Simulation summary

Formula & Symmetry & Functional & Electron density-of-states effective mass [m_e] & N$_{c}$ at 300 K [per cm³] & gap to the next-higher conduction band [eV] & Effective hole mass [m_e] & DOS effective mass m*$_{DOS}$ (holes) [m_e] & Effective density of states at the valence band edge at 300 K [per cm³] \\
\hline
K6TeO6 & R-3 & r2SCAN meta-GGA & 0.48 & 8.5e+18 & 2.13 & 14 & 19 & 2e+21 \\
Rb$_{6}$Pd$_{3}$Br$_{4}$Cl$_{8}$ & Amm2 & r2SCAN+rVV10 & 1.6 & 5.3e+19 & 0.19 & 5.8 & 5.6 & 3.3e+20 \\